- Ta-Pt-Ni compound TaPt<sub>3</sub>Ni (C2/c, no. 15): r2SCAN average DOS within approximately ±0.2 eV of the Fermi level 0.836 states/eV per atom